Calculated properties

amorphous Ta2O5, reaction Ta-O + HF → Ta-F + H-O of one molecule with one Ta-O bond, at one 1.89 Å bond picked for a low product, with the attacked Ta bonded to 6 O, and the leaving O to 2 Ta at an angle of 151° to the bond, in the product by r2SCAN+rVV10 (remark: a learned potential made the glass; other bonds change too; the molecule splits at another bond first; the attacked bond doesn't fully break) => Bader charge on Ta at the site of attack 3.00 e, QTAIM charge of the leaving O atom -1.32 e, atoms-in-molecules (AIM) net charge of the molecule's fluorine -0.77 e, net atomic charge of the transferred H from Bader analysis 0.66 e